| formula | space group | case | method | result |
|---|---|---|---|---|
| B-type Sc₂O₃ | - | [001] axis strained uniaxially by +1.5% | r2SCAN+rVV10 | energy relative to the unstrained cell 2.419 meV/atom; uniaxial stress, positive in tension 4.678 GPa |
| ordered Ga₀.₇₅Al₀.₂₅N | Amm2, no. 38 | [001] axis strained uniaxially by +3% | r2SCAN meta-GGA | energy relative to the unstrained cell 5.650 meV/atom; uniaxial stress, positive in tension 5.789 GPa |
| Ga₅AlP₄As₂ | P3m1, no. 156 | [11-20] axis strained uniaxially by +1% | DFT-LDA | energy relative to the unstrained cell 0.807 meV/atom; uniaxial stress, positive in tension 1.230 GPa |
| monoclinic Cu2SiS3 | Cc | +1.2% uniaxial strain along [001] | GGA-PBEsol | energy relative to the unstrained cell 0.803 meV/atom; uniaxial stress, positive in tension 1.263 GPa |
| Bi₄Sb₂S₃ | P-3m1, no. 164 | (0001) biaxial strain, ε = +0.75% | rVV10 | energy relative to the unstrained cell 0.909 meV/atom; mean in-plane stress, positive in tension 0.640 GPa |
| scheelite-type YVO₄ | - | [001] axis strained uniaxially by +1% | r2SCAN meta-GGA | energy relative to the unstrained cell 0.614 meV/atom; uniaxial stress, positive in tension 1.650 GPa |
| SnGeSi6 | P-42m | -2.4% biaxial strain in the (001) plane | GFN1-xTB (tight binding) | energy relative to the unstrained cell 10.49 meV/atom; mean in-plane stress, positive in tension -3.084 GPa |
| silver thallium selenide (AgTlSe₂) | R-3m, no. 166 | (11-20) biaxial strain, ε = +1.2% | PET-MAD-S 1.6 (machine-learned potential) | energy relative to the unstrained cell 1.726 meV/atom; mean in-plane stress, positive in tension 0.959 GPa |
| GaAl2N3 | Imm2 | +1.5% uniaxial strain along [001], other dimensions held | GGA-PBEsol | energy relative to the unstrained cell 2.048 meV/atom; uniaxial stress, positive in tension 4.176 GPa |
| Zn₃SSe₂ | I-4m2, no. 119 | (001) biaxial strain, ε = +0.8% | GGA-PBEsol | energy relative to the unstrained cell 0.442 meV/atom; mean in-plane stress, positive in tension 0.652 GPa |
| wurtsalt ZnZrN₂ | P3m1, no. 156 | (0001) biaxial strain, ε = +3% | PET-MAD-S 1.6 (machine-learned potential) | energy relative to the unstrained cell 28.30 meV/atom; mean in-plane stress, positive in tension 11.70 GPa |
| Ru | - | [1-100] axis strained uniaxially by +1% | GFN1-xTB (tight binding) | energy relative to the unstrained cell 1.808 meV/atom; uniaxial stress, positive in tension 3.479 GPa |